DFT results

[r2SCAN+rVV10] C₁₀H₈CuN₂O₆PV in No. 2: mean spins with what they induce (Cu) = 1 μB
[DFT-r2SCAN] Ti4AuC2S in P-6m2: net spin moment (with spin-orbit coupling) = 0.31 μB per formula unit
[DFT-r2SCAN] BaMg₂Ga in No. 129: formation energy = -0.22 eV/atom
[r2SCAN+U] FeV₅O₁₂ in No. 1: other spins edge below the valence band top = 0.86 eV, other spins edge above the conduction band bottom = 0.32 eV
[DFT-r2SCAN] Sr₂MgF₆ in No. 14: elastic constant (C44) = 33.1 GPa, elastic constant (C55) = 24.5 GPa, elastic constant (C66) = 34.3 GPa, elastic constant (C15) = 0.3 GPa, elastic constant (C25) = -3.1 GPa, elastic constant (C35) = 7.1 GPa
[DFT-r2SCAN] Sc3Pt4Al in P4/mmm: states at Fermi level with spin-orbit coupling = 0.44 per eV per atom, cohesive energy with spin-orbit coupling = 5.73 eV/atom
[r2SCAN+rVV10] Al₂Te₃ in No. 9: mean Bader charge (Al) = 1.97 e, mean Bader charge (Te) = -1.31 e
[DFT-HSE06] Mg₅NiO₆ in No. 12: sizes of the largest moments within atomic spheres (Ni) = 1.71 μB
[r2SCAN with spin–orbit coupling] BaSb₂P in No. 12: valence spin splitting = 0.00 meV, valence spin splitting coefficient α = 0.00 eV Å, conduction spin splitting = 0.00 meV, conduction spin splitting coefficient α = 0.00 eV Å
[DFT-r2SCAN] NbRhPt2 in P4/mmm: plasma frequency = 3.06 eV, rms Fermi velocity = 4.31 ×10⁵ m/s, resistivity times mean free path = 26.7 ×10⁻¹⁶ Ω m², lowest plasma frequency = 2.89 eV, highest plasma frequency = 3.38 eV, resistivity times mean free path along best axis = 22.6 ×10⁻¹⁶ Ω m²
[DFT-r2SCAN] Sc₆PtP₂S₃ in No. 12: colour CIELAB (L*) = 60, colour CIELAB (a*) = 6, colour CIELAB (b*) = -7, colour CIELAB (C*) = 9
[r2SCAN+U] NiRhAsO₆ in No. 163: site moments (Ni) = 1.69 μB, site moments (Rh) = -0.70 μB, site moments (O) = -0.14 μB
[r2SCAN+rVV10] C8H10F3N3O4 in P1: mean Bader charge (C) = 0.97 e, mean Bader charge (H) = 0.33 e, mean Bader charge (O) = -1.27 e, mean Bader charge (N) = -1.31 e, mean Bader charge (F) = -0.68 e
[DFT-r2SCAN] RuTaO₄ in No. 109: reflectance (450 nm) = 31 %, reflectance (550 nm) = 28 %, reflectance (633 nm) = 23 %, reflectance (650 nm) = 22 %
[r2SCAN+rVV10] La6Sn2ON in Fm-3m: electrons per atom (filled shells, Sn 5p) = 2.9, band centre from the Fermi level (filled shells, Sn 5p) = -2.09 eV, electrons per atom (filled shells, O 2p) = 4.7, band centre from the Fermi level (filled shells, O 2p) = -5.48 eV, electrons per atom (filled shells, N 2p) = 3.8, band centre from the Fermi level (filled shells, N 2p) = -3.37 eV
[DFT-r2SCAN] MgF₂ in No. 141: elastic constant (C11) = 199 GPa, elastic constant (C12) = 36.0 GPa, elastic constant (C13) = 46.7 GPa, elastic constant (C33) = 96.1 GPa, elastic constant (C44) = 21.9 GPa, elastic constant (C66) = 27.3 GPa